With WC, we obtain for ordered Hf₀.₅Zr₀.₅ [R3̄m, No. 166] an average DOS within approximately ±0.2 eV of the Fermi level of 1.540 states/eV per atom and a ⟨vF⟩ of 4.426 10⁵ m/s.